{"formula": "SnAuCu", "sg": "R-3m", "xc": "WC+SOC", "density of states within about 0.2 eV of the Fermi level [states/eV per atom]": 0.350}
{"formula": "InCoHf2", "sg": "P4/mmm", "xc": "WC", "net moment [μB/atom]": 0.24}
{"formula": "CoLaAs2", "sg": "P4/nmm", "xc": "WC", "remark": "doubtful: it includes the strain energy of another functional's geometry", "energy of formation [eV/atom]": -0.87}
{"formula": "AgCuSbO3", "sg": "Pc", "xc": "r2SCAN", "mean electron mass [m_e]": 1.89}
{"formula": "VSrF6", "sg": "R-3m", "case": "without spin polarization", "xc": "optB88-vdW", "remark": "doubtful: it includes the strain energy of another functional's geometry", "energy relative to the ferromagnetic start [meV per V atom]": 324.1}
{"formula": "IrMo4", "sg": "I4/m", "xc": "HSE06", "bulk modulus [GPa]": 301}
{"formula": "ScCuBe2Te4", "sg": "Ama2", "xc": "DSH", "calculated band gap [eV]": 1.97}
{"formula": "Se2O", "sg": "C2", "xc": "PET-MAD-S 1.6+D3(BJ) (machine-learned potential)", "shear modulus (Hill average) [GPa]": 12.95, "Young's modulus (Hill average) [GPa]": 32.24, "Poisson's ratio (Hill average)": 0.245, "longitudinal speed of sound in a polycrystal [km/s]": 2.836, "transverse speed of sound in a polycrystal [km/s]": 1.649, "elastic Debye temperature [K]": 199.9}
{"formula": "LaPb3Se4", "sg": "Cmmm", "xc": "PBEsol", "density of states within about 0.2 eV of the Fermi level [states/eV per atom]": 0.385}
{"formula": "HfCoSi", "sg": "Pnma", "case": "+1.8% shear strain between [001] and [100]", "xc": "PBEsol", "density of states within about 0.4 eV of the Fermi level [states/eV per atom]": 0.682, "energy relative to the unstrained cell [meV/atom]": 1.731, "shear stress [GPa]": 2.146}
{"formula": "Cd2As3I", "sg": "C2/c", "case": "(010) biaxial strain, ε = -1%", "xc": "HSE06@PBE", "calculated band gap [eV]": 1.31}
{"formula": "ZnSc2GdN", "sg": "P4/mmm", "case": "under an applied pressure of 10 GPa", "xc": "HSE06", "net moment [μB/atom]": 1.47}
{"formula": "PtNiTa", "sg": "C2/m", "case": "(001) biaxial strain, ε = +3%", "xc": "CHGNet 0.3.0 (machine-learned potential)", "volume [Å³/atom]": 15.0}
{"formula": "paratellurite (TeO2)", "xc": "WC", "mean electron mass [m_e]": 0.88}
{"formula": "CuSr2N2O8", "sg": "C2/m", "xc": "rSCAN", "net moment [μB/atom]": 0.08}
{"formula": "B4BiAsSb2", "sg": "Amm2", "case": "+1.6% biaxial strain in the (001) plane, other dimensions held", "xc": "B3PW91", "calculated band gap [eV]": 1.49}
{"formula": "ZnCoC4N4Se4", "sg": "I-4", "xc": "LDA", "calculated band gap [eV]": 0.67}
{"formula": "VLaS4", "sg": "I41/a", "xc": "r2SCAN", "bulk modulus [GPa]": 65}
{"formula": "W2ZnY2Pb2O12", "sg": "R-3", "case": "(0001) biaxial strain, ε = +1%", "xc": "HSE06", "calculated smallest direct gap [eV]": 3.725}
{"formula": "C16H30Si2", "sg": "P-1", "case": "under an applied pressure of 1 GPa", "xc": "PBEsol", "calculated band gap [eV]": 3.50}
{"formula": "Ge3Si3N8", "sg": "R3", "case": "[0001] axis strained uniaxially by +1.5%", "xc": "LDA", "remark": "doubtful", "hole mass (harmonic mean over directions) [m_e]": 1.276}
{"formula": "Ga4Ir3Ni", "sg": "Im-3m", "xc": "PET-OMat-S (machine-learned potential)", "remark": "without LO-TO splitting", "top optical phonon [cm-1]": 227}
{"formula": "SnCd4Se5", "sg": "R-3m", "xc": "PET-OMat-S (machine-learned potential)", "shear modulus (Hill average) [GPa]": 24.74, "Young's modulus (Hill average) [GPa]": 64.65, "elastic constant C11 [GPa]": 88.94, "elastic constant C12 [GPa]": 37.63, "elastic constant C13 [GPa]": 41.02, "elastic constant C33 [GPa]": 83.57}
{"formula": "PdNiPt2Zr4", "sg": "P1", "case": "P1 ordering, 67% unlike pairs", "xc": "r2SCAN", "density of states within about 0.4 eV of the Fermi level [states/eV per atom]": 0.746, "energy relative to the Pm order [meV/atom]": -1.982}